r²SCAN run on MnGa2S4 (I-4) finished: F_vib(50 K) = 41 meV per atom, F_vib(100 K) = 38 meV per atom, F_vib(200 K) = 23 meV per atom, F_vib(298 K) = -2 meV per atom, F_vib(600 K) = -120 meV per atom, F_vib(1000 K) = -335 meV per atom
r²SCAN run on Sr2BiIn3O8 (R3m) finished: F_vib(50 K) = 52 meV per atom, F_vib(100 K) = 49 meV per atom, F_vib(200 K) = 37 meV per atom, F_vib(298 K) = 15 meV per atom, F_vib(600 K) = -89 meV per atom, F_vib(1000 K) = -284 meV per atom
r²SCAN run on ZnGa2O4 (Imma) finished: F_vib(50 K) = 68 meV per atom, F_vib(100 K) = 67 meV per atom, F_vib(200 K) = 59 meV per atom, F_vib(298 K) = 44 meV per atom, F_vib(600 K) = -37 meV per atom, F_vib(1000 K) = -200 meV per atom
r²SCAN+rVV10 run on Ca2SnTe3 (Immm) finished: F_vib(50 K) = 19 meV per atom, F_vib(100 K) = 12 meV per atom, F_vib(200 K) = -17 meV per atom, F_vib(298 K) = -57 meV per atom, F_vib(600 K) = -225 meV per atom, F_vib(1000 K) = -507 meV per atom
r²SCAN run on Sr6Co(CN2)2N3 (P2_12_12) finished: F_vib(50 K) = 68 meV per atom, F_vib(100 K) = 65 meV per atom, F_vib(200 K) = 52 meV per atom, F_vib(298 K) = 29 meV per atom, F_vib(600 K) = -77 meV per atom, F_vib(1000 K) = -271 meV per atom
r²SCAN+rVV10 run on YPSe3S (P-1) finished: F_vib(50 K) = 36 meV per atom, F_vib(100 K) = 31 meV per atom, F_vib(200 K) = 11 meV per atom, F_vib(298 K) = -20 meV per atom, F_vib(600 K) = -155 meV per atom, F_vib(1000 K) = -392 meV per atom
r²SCAN+U run on InCr2VO6 (R3) finished: F_vib(50 K) = 72 meV per atom, F_vib(100 K) = 71 meV per atom, F_vib(200 K) = 64 meV per atom, F_vib(298 K) = 51 meV per atom, F_vib(600 K) = -24 meV per atom, F_vib(1000 K) = -178 meV per atom
r²SCAN run on Pd2Si (Pnma) finished: F_vib(50 K) = 35 meV per atom, F_vib(100 K) = 31 meV per atom, F_vib(200 K) = 13 meV per atom, F_vib(298 K) = -15 meV per atom, F_vib(600 K) = -143 meV per atom, F_vib(1000 K) = -373 meV per atom
r²SCAN+rVV10 run on Li2C6H4O8S2·2H2O (P-1) finished: F_vib(50 K) = 171 meV per atom, F_vib(100 K) = 170 meV per atom, F_vib(200 K) = 164 meV per atom, F_vib(298 K) = 155 meV per atom, F_vib(600 K) = 101 meV per atom, F_vib(1000 K) = -12 meV per atom
r²SCAN run on Ba3AlN3 (P6_3/m) finished: F_vib(50 K) = 46 meV per atom, F_vib(100 K) = 42 meV per atom, F_vib(200 K) = 24 meV per atom, F_vib(298 K) = -4 meV per atom, F_vib(600 K) = -127 meV per atom, F_vib(1000 K) = -348 meV per atom
r²SCAN run on baddeleyite (ZrO2) finished: F_vib(50 K) = 70 meV per atom, F_vib(100 K) = 69 meV per atom, F_vib(200 K) = 62 meV per atom, F_vib(298 K) = 48 meV per atom, F_vib(600 K) = -31 meV per atom, F_vib(1000 K) = -190 meV per atom
r²SCAN run on Ag2CuPO4 (P1) finished: F_vib(50 K) = 65 meV per atom, F_vib(100 K) = 61 meV per atom, F_vib(200 K) = 45 meV per atom, F_vib(298 K) = 21 meV per atom, F_vib(600 K) = -89 meV per atom, F_vib(1000 K) = -290 meV per atom
r²SCAN run on Li2Cu3(SeO3)2(SeO4)2 (C2/c) finished: F_vib(50 K) = 70 meV per atom, F_vib(100 K) = 68 meV per atom, F_vib(200 K) = 58 meV per atom, F_vib(298 K) = 40 meV per atom, F_vib(600 K) = -48 meV per atom, F_vib(1000 K) = -220 meV per atom
r²SCAN run on SrS2 (I4/mcm) finished: F_vib(50 K) = 34 meV per atom, F_vib(100 K) = 31 meV per atom, F_vib(200 K) = 13 meV per atom, F_vib(298 K) = -16 meV per atom, F_vib(600 K) = -145 meV per atom, F_vib(1000 K) = -376 meV per atom
r²SCAN+rVV10 run on KLiHfCl6 (P-31c) finished: F_vib(50 K) = 29 meV per atom, F_vib(100 K) = 23 meV per atom, F_vib(200 K) = 0.0 meV per atom, F_vib(298 K) = -34 meV per atom, F_vib(600 K) = -181 meV per atom, F_vib(1000 K) = -435 meV per atom
r²SCAN run on Cs4Cu3F10 (C2) finished: F_vib(50 K) = 35 meV per atom, F_vib(100 K) = 31 meV per atom, F_vib(200 K) = 10 meV per atom, F_vib(298 K) = -20 meV per atom, F_vib(600 K) = -156 meV per atom, F_vib(1000 K) = -394 meV per atom
r²SCAN+rVV10 run on BiSeI (Pnma) finished: F_vib(50 K) = 16 meV per atom, F_vib(100 K) = 6 meV per atom, F_vib(200 K) = -27 meV per atom, F_vib(298 K) = -72 meV per atom, F_vib(600 K) = -254 meV per atom, F_vib(1000 K) = -556 meV per atom
r²SCAN run on BaVO2(AsO4) (P2_1/c) finished: F_vib(50 K) = 72 meV per atom, F_vib(100 K) = 69 meV per atom, F_vib(200 K) = 59 meV per atom, F_vib(298 K) = 40 meV per atom, F_vib(600 K) = -50 meV per atom, F_vib(1000 K) = -224 meV per atom
r²SCAN+rVV10 run on Bi2Te2S (P21/m) finished: F_vib(50 K) = 16 meV per atom, F_vib(100 K) = 7 meV per atom, F_vib(200 K) = -26 meV per atom, F_vib(298 K) = -71 meV per atom, F_vib(600 K) = -254 meV per atom, F_vib(1000 K) = -556 meV per atom
r²SCAN run on SrZn2 (Imma) finished: F_vib(50 K) = 18 meV per atom, F_vib(100 K) = 12 meV per atom, F_vib(200 K) = -17 meV per atom, F_vib(298 K) = -56 meV per atom, F_vib(600 K) = -223 meV per atom, F_vib(1000 K) = -505 meV per atom
r²SCAN+rVV10 run on RbMg4Sb3 (P4/mmm) finished: F_vib(50 K) = 27 meV per atom, F_vib(100 K) = 21 meV per atom, F_vib(200 K) = -3 meV per atom, F_vib(298 K) = -38 meV per atom, F_vib(600 K) = -187 meV per atom, F_vib(1000 K) = -445 meV per atom
r²SCAN run on Bi4MnS7 (C2/m) finished: F_vib(50 K) = 26 meV per atom, F_vib(100 K) = 20 meV per atom, F_vib(200 K) = -4 meV per atom, F_vib(298 K) = -40 meV per atom, F_vib(600 K) = -192 meV per atom, F_vib(1000 K) = -453 meV per atom
r²SCAN run on CuTaO3 (C2/m) finished: F_vib(50 K) = 63 meV per atom, F_vib(100 K) = 61 meV per atom, F_vib(200 K) = 48 meV per atom, F_vib(298 K) = 28 meV per atom, F_vib(600 K) = -71 meV per atom, F_vib(1000 K) = -257 meV per atom
r²SCAN run on Fe5SiB2 (I4/mcm) finished: F_vib(50 K) = 59 meV per atom, F_vib(100 K) = 58 meV per atom, F_vib(200 K) = 50 meV per atom, F_vib(298 K) = 34 meV per atom, F_vib(600 K) = -55 meV per atom, F_vib(1000 K) = -228 meV per atom